Within r2SCAN, an O atom (of a hydroxyl; neighbours Zn at 1.99 Å (which has 4 O), Zn at 2.07 Å (4 O), Zn at 2.08 Å (5 O); H at 0.988 Å; 0.99 Å from the defect) at interstitial H (charge -1; as a hydroxyl; nearest metals Zn at 2.3 Å, Zn at 2.6 Å, Zn at 2.6 Å, In at 2.7 Å and Zn at 2.9 Å) in non-crystalline InGaZnO4 formed by cooling at 3 kelvin per picosecond (remark: not checked against measurements; a learned potential made the glass; metals trap two of the electrons, and in HSE06 such forms are almost never as stable as charge +1; includes a lasting rearrangement of the glass; without the cell's charged background, about 0.2 eV higher per unit of positive charge; with the core hole its sign may differ) is found to have an initial-state O 1s binding-energy shift (relative to its element's mean in the defect-free film) of 1.13 eV and an initial-state O 1s binding-energy shift (relative to the same atom without the defect) of 1.32 eV.
Within transition-state theory on HSE06-D3(BJ)//r2SCAN+rVV10, the reaction C3H9Si* + H2O → C3H10OSi + H* at a full inhibitor layer of (dimethylamino)trimethylsilane (bound by SiMe3(NMe2) + H* → SiC3H9* + C2H7N; 0.7 per nm²) on methyl-functionalized amorphous SiO2 (model of SiOCH) with 2.8 Si-CH3/nm² and 1.4 OH/nm² (1.45 nm² supercell, gas pressure 10 Pa) (remark: r2SCAN+rVV10 missed its lab check on layers' densities and losses; one patch of a glass that a learned potential made; the slab may have a lower form) is found to have a Arrhenius activation energy of the reaction from the adsorbed state (250 °C) of 1.48 eV, a log10 of the rate constant of the reaction from the adsorbed state in s⁻¹ (250 °C) of -4.5, a log10 of the reverse rate constant in s⁻¹ (250 °C) of -3.7, a Arrhenius activation energy of desorption of the gaseous product (250 °C) of 0.89 eV, a log10 of the rate constant of desorption of the gaseous product in s⁻¹ (250 °C) of 9.0 and a log10 of the reaction probability per collision (250 °C) of -17.1.